monoclinic CuPt5PdCo4Fe in Pm, no. 6 was studied in MACE-MPA-0 (machine-learned potential), where its polycrystalline transverse sound velocity equals 2.516 km/s and its Debye temperature from elastic constants equals 350.4 K.
Within LDA, tetragonal In4Mg9 in I4/m, no. 87 is found to have an electronic density of states near the Fermi level (within about 0.4 eV) of 0.382 states/eV per atom.
Within HSEsol, a (10-10) film of CaSr4Ba7 (~12 Å thick, indexed on the ordered crystal's axes, outermost Ba replaced by K) is found to have a computed Eg of 0.0 eV.
trigonal Al3Ru6TaTi2 in P-3m1, no. 164 was studied in HSEsol, where its electronic density of states near the Fermi level (within about 0.4 eV) equals 0.548 states/eV per atom.
monoclinic OsRb2O2F4 in C2/m, no. 12 was studied in r2SCAN0, where its computed E_gap (HOMO-LUMO) equals 4.244 eV.
Within LDA, substitutional As on the P site (site 5 of 5) in triclinic Al2In4P5Sb in P1, no. 1 (1 in every 10 substituted) is found to have a computed maximum gap around the Fermi energy of 0.332 eV and a computed E_gap (HOMO-LUMO) of 0.332 eV.
Within rMS-RPBEl, substitutional S on the O site (site 1 of 2) in rhombohedral HfY2MgO6 in R3, no. 146 (1 in every 24 substituted) (remark: doubtful: it includes the strain energy of another functional's geometry) is found to have a substitutional energy of 3.9 eV.
Within r²SCAN, the (100) surface of tetragonal CoCaSi in P4/nmm, no. 129 (9.7 Å thick film) is found to have a surface energy γ of 1.4 J/m2.
Substitutional Co on the Ru site in rhombohedral Ga4Ir2RuSr in R-3m, no. 166 (1 in every 4 substituted) was studied in r²SCAN, where its electronic density of states near the Fermi level (within about 0.4 eV) equals 0.355 states/eV per atom.
The (100) surface of monoclinic La5P4Sb in C2/m, no. 12 (18.6 Å thick film) was studied in GGA-PBEsol, where its surface energy γ equals 1.4 J/m2.
Within MACE-MPA-0 (machine-learned potential), Sb substituting for V in 1T-VS2 in P-3m1 (1 in 9) (remark: doubtful: it includes the strain energy of another functional's geometry) is found to have a substitutional energy of 2.6 eV.
The (010) surface of monoclinic WRb2F4Cl2 in C2/m, no. 12 (6.2 Å thick film) was studied in HSE06 (remark: doubtful: this k-mesh is coarse for a metal), where its valence band maximum below the vacuum level equals 3.5 eV.
Sc4AuGa3 in P4/mmm was studied in WC, where its electronic density of states near the Fermi level (within about 0.4 eV) equals 0.688 states/eV per atom.
The (100) surface of MgPd8 in I4/mmm (16.5 Å film) was studied in EAM (force field), where its surface energy γ equals 1.7 J/m2.
Within HSE06, the (101) surface of Sr5AgZn4 in P4/mmm (14.9 Å film) is found to have an electronic density of states near the Fermi level (within about 0.2 eV) of 0.623 states/eV per atom.
Substitutional Sb on the Ta site (site 1 of 2) in hexagonal Ta4SrO11 in P6_322, no. 182 (1 in every 8 substituted) was studied in HSE06 (remark: doubtful: it includes the strain energy of another functional's geometry), where its substitutional energy equals 5.6 eV.
Within GGA-PBEsol, a neutral Cu vacancy (next to 2 Au, 6 Cu and 4 Pt) in Pt2AuCu5 in I4/mmm (32-atom cell, from the pure elements) is found to have a formation energy E_f of 1.4 eV.
The (11-20) surface of Cr2C in R-3m (4.1 Å film) was studied in r²SCAN, where its computed Eg equals 0.0 eV.
Substitutional Bi on the Ti site in monoclinic TiC2O6 in P2_1/c, no. 14 (1 in every 4 substituted) was studied in GW (G0W0@r2SCAN), where its computed maximum gap around the Fermi energy equals 1.885 eV and its computed E_gap (HOMO-LUMO) equals 1.446 eV.
Within optB88-vdW, the (010) surface of Fe4Co in Fmmm (7.9 Å film) (remark: doubtful: it includes the strain energy of another functional's geometry) is found to have a surface energy γ of 2.8 J/m2.
A (101) film of Cu3Ag2 (thickness of about 8 Å, with substitution of the outermost Ag by Ir) was studied in HSE06, where its computed Eg equals 0.0 eV.
Within HSE06, hexagonal Ru17Zr in P-6m2, no. 187 (widely separated impurity pair) is found to have an electronic density of states near the Fermi level (within about 0.4 eV) of 0.662 states/eV per atom.
Within r2SCAN+SOC, tetragonal WV8 in I4/mmm, no. 139 is found to have an electronic density of states near the Fermi level (within about 0.2 eV) of 1.481 states/eV per atom.
The (010) surface of FrRbO4 in C2/m (4.3 Å film) was studied in r2SCAN+D3(BJ)-ATM, where its electronic density of states near the Fermi level (within about 0.2 eV) equals 1.906 states/eV per atom.